Compound, Case, Theory, Remark, "Infrared intensity gained (per cell, as that of one line of the same height) [km/mol]"
otherwise H-terminated Si(001)-2×1, "gain peak (mostly the Ge-H stretch of GeH bonded to Ge and two Si) in the infrared difference spectrum (after less before, reacting groups only, field normal to the surface, 20 cm-1 line width) of the step SiH4(g) → SiH3* + H* (at the two atoms of one dimer (bare Ge and bare Ge)), computational cell 2.4 nm² in area", r2SCAN+rVV10, "not checked against measurements; this method's intensities are noisy on Si and Ge, and weak ones by twofold or more; the product may have lower forms", 23
(101) surface of α-cristobalite SiO2 with 4.9 Q³ silanols/nm², "gain peak (mostly the C-H stretch of CH bonded to two C and Ru; the lower in wavenumber of 2 such) in the infrared difference spectrum (after less before, reacting groups only, field normal to the surface, 20 cm-1 line width) of the step O-H* + Ru(EtCp)(dmpd) → O-Ru(EtCp)* + Hdmpd (dmpd = 2,4-dimethylpentadienyl), computational cell 1.6 nm² in area", r2SCAN+rVV10, not checked against measurements; the product may have lower forms, 1.3